Computed values

- AgH₄BiO₄ in P2/m, #10: PBE+D3(BJ) ⟨d⟩ from the Ag site to its 2 NNs 2.495 Å
- AlCo₂AgO₄ in C2/m, #12: PBEsol ⟨d⟩ from the Ag site to its 2 NNs 2.082 Å
- Ag₇InO₄ in C2/m, #12: PBEsol ⟨d⟩ from the Ag site to its 2 NNs 2.063 Å
- GaInAg₂O₄ in C2/m, #12: r2SCAN ⟨d⟩ from the Ag site to its 2 NNs 2.092 Å